Calculated properties

Calculations on the gas-phase reaction Hf(N(CH3)2)3Cp + HOSiH2OSiH2OH → Hf(OSiH2OSiH2OH)(N(CH3)2)3 + CpH (second reactant: a molecular model of a pair of neighbouring silanols; surface modeled: silica) with ωB97X-D3(BJ) (remark: another of the model's groups binds in the highest saddle, which may lie too low) yield an activation entropy at 298 K and 1 bar (from separated reactants, singlet path) of -225.1 J/(mol K) and a zero-point contribution to the activation enthalpy (from separated reactants, singlet path) of -9.1 kJ/mol.
With ωB97M-V//r2SCAN+rVV10, we obtain for the ligand transfer O* + MoF6 → O-MoF5* + F*, which hands F to a top Mo atom (originally bonded to 6 O) on clean (010)-oriented α-MoO<sub>3</sub> slab (1.29 nm² surface cell) (remark: not checked against measurements; a higher saddle may lie on the way; a lower path may exist; the slab may be too thin) an activation barrier (from the adsorbed state) of 1.21 eV, a transition-state energy (relative to the separated reactants) of 0.84 eV, a reverse barrier of 0.35 eV and an overall barrier (largest rise from any state to a later one) of 1.21 eV.
With r2SCAN+rVV10//rev-vdW-DF2, we obtain for the reaction Ti(N(CH3)2)2(NH)* + H* → Ti(N(CH3)2)(NH)* + HN(CH3)2* on N/Ti-terminated TiN(100) (remark: the same calculation in rev-vdW-DF2 missed its lab check; the saddle is only one stage's, and another may be higher; DFT didn't follow the whole path) an activation barrier from the separately adsorbed reactants of 1.66 eV.
With r²SCAN, we obtain for the N interstitial (N<sub>i</sub>) in monoclinic gallium oxide (charge +3, atom: N with 3 O at 1.39 to 1.44 Å and 2 Ga at 2.29 to 2.30 Å, part of the defect) (remark: metastable, as the same atoms form a lower defect) a Bader charge of N (ground state) of 0.36 e.
With ωB97M-V//ωB97X-D3(BJ), we obtain for gaseous BMe2Et (name: ethyldimethylborane) a vertical ionization energy of 10.36 eV and an adiabatic ionization energy of 9.30 eV.
Calculations on the band of the rock of GeH3 bonded to Si (mixed with the motion of the slab's own bonds; 2 modes per cell) at the reacting site after the step GeH4(g) → GeH3* + H* (at the two atoms of one dimer (bare Si and bare Si)) on clean Si0.75Ge0.25(001)-2×1 (cell area 2.4 nm²) with GGA-PBEsol (remark: the product may have lower forms) yield a harmonic wavenumber (intensity-weighted mean) of 450 cm-1.
Calculations on an extra C atom in amorphous Ta4N5 (in one cell, at the most stable site, with nearby atoms Ta 2.08, Ta 2.13, Ta 2.13, Ta 2.19, Ta 2.32 Å away) with r²SCAN (remark: a learned potential made the glass) yield a Bader charge of C of -1.81 e, a rough partial volume of C of 0.4 Å³ and a largest displacement of a host atom (one of Ta) of 1.10 Å.
With harmonic transition-state theory on optB88-vdW//rev-vdW-DF2, we obtain for the surface reaction CCHC(C)CO_ads → CCHCC_ads + CO_ads over Ru(10-11) (remark: the same calculation in rev-vdW-DF2 missed its lab check on barriers) a log10 of the forward rate constant in s⁻¹ (200 °C) of 8.6, a log10 of the forward rate constant in s⁻¹ (300 °C) of 9.5, a log10 of the forward rate constant in s⁻¹ (400 °C) of 10.1 and a log10 of the backward rate constant in s⁻¹ (300 °C, per site at unit coverages) of 3.0.
With transition-state theory on r2SCAN+rVV10, we obtain for the reaction Si-N + H2O → Si-OH + H-N of one molecule with one Si-N bond in hydrogenated amorphous SiCN with 21 atomic percent hydrogen (simulated as Si<sub>46</sub>N<sub>32</sub>C<sub>26</sub>H<sub>28</sub>) (N bound to 3 Si is displaced from Si with 3 N and 1 C ligands, at a single representative 1.81 Å bond forming Si–N–Si angles of 113° and 121°) (remark: not checked against measurements; the glass is a bond-switching model; other bonds change too; this glass's gap and easiest reactions may be those of defects; the highest of 2 saddles; rough, as the saddle's unstable mode wasn't resolved; no tunnelling or back reaction) a log10 of the rate constant in s⁻¹ (once the molecule is beside the bond, 400 °C) of -1.8, a log10 of the rate per bond in s⁻¹ (in equilibrium with the gas at 1 bar, 400 °C) of -7.7, a log10 of the rate constant in s⁻¹ (once the molecule is beside the bond, 900 °C) of 4.3 and a log10 of the rate per bond in s⁻¹ (in equilibrium with the gas at 1 bar, 900 °C) of -2.4.
Calculations on Ta at the Σ5 (310)[001] symmetric tilt grain boundary in bcc Mo (substituting for Mo, 6.37 solute atoms per nm²) with LAK + Landauer transport (remark: the same calculation in r2SCAN missed its lab check on pure metals' clean boundaries; the solute hardly binds there; the solute's site lies off the boundary plane; may not be converged) yield a specific resistance added to the clean boundary's of 0.186 fΩ m², a specific resistance of 0.889 fΩ m², a mean electron reflection probability of 51.3 % and a Landauer conductance per area of 0.5770 ×10¹⁵ S/m².
With r2SCAN+rVV10, we obtain for polar orthorhombic (Pca21) ZrO2 with Ga on 12.5% of the cation sites and F on 6.25% of the anion sites (stress-free, one quasi-random Zr28Ga4O60F4 cell, lowest unconstrained path found for polarization reversal in 32 formula units) a volume per cation site (at the transition state) of 33.95 Å³ and a calculated band gap (at the transition state) of 4.44 eV.
With rev-vdW-DF2, we obtain for CH<sub>3</sub>CHC on Si-terminated hexagonal MoSi<sub>2</sub>(10-11) a shortest bond from adsorbate C to surface Si of 1.91 Å, a shortest bond from adsorbate C to surface Mo of 2.26 Å, a longest C-C bond length within the adsorbate of 1.50 Å and a C-H bond length within the adsorbate of 1.10 Å.
With r2SCAN+rVV10, we obtain for the band of the bend of OH bonded to three Mg (the higher in wavenumber of 2 such; 4 modes per cell) at the reacting site after the step O-H* + HfCl4 → O-HfCl3* + HCl on hydroxylated MgO(111), with 13.1 bridging OH per nm² (cell area 0.9 nm²) (remark: such values missed their lab check in r2SCAN+rVV10; the product may have lower forms) a harmonic wavenumber of the band's lowest mode of 736 cm-1, a harmonic wavenumber of the band's highest mode of 753 cm-1, a harmonic wavenumber (as seen by a field normal to the surface) of 750 cm-1 and a harmonic wavenumber (as seen by a field parallel to the surface) of 744 cm-1.
With HSE06 (partly with r2SCAN force constants) + T-matrix and Boltzmann transport, we obtain for C on In's site in zinc-blende InP (F-43m) (neutral, 1 unpaired electron, C relaxed off the site, 1e20 defects/cm³) (remark: the same calculation in r2SCAN missed its lab check; leaves out scattering by the defect's spin or reorientation) a lattice thermal conductivity at 300 K (with only the defect's mass change) of 36.9 W/(m K) and a lattice thermal conductivity at 300 K (with only the defect's force-constant change) of 23.8 W/(m K).
With r²SCAN, we obtain for lanthanum–titanium co-doped tetragonal Hf<sub>0.5</sub>Zr<sub>0.5</sub>O<sub>2</sub> (P42/nmc), on 12.5% and 6.25% of cation sites respectively, with 3.12% of O sites vacant as compensation (zero stress, one Hf<sub>13</sub>Zr<sub>13</sub>La<sub>4</sub>Ti<sub>2</sub>O<sub>62</sub> special quasirandom structure (SQS)) (remark: the same calculation in r2SCAN+rVV10 missed its lab check; the tetragonal cell is distorted, and is tetragonal only on average) an energy relative to the polar Pca21 phase of -25.6 meV per formula unit.
With HSE06-D3(BJ)//r2SCAN+rVV10, we obtain for β-ZrF<sub>4</sub>(-111) surface (1.80 nm² surface cell) a highest occupied level of the slab (relative to vacuum) of -11.23 eV and a lowest unoccupied level of the slab (relative to vacuum) of -4.21 eV.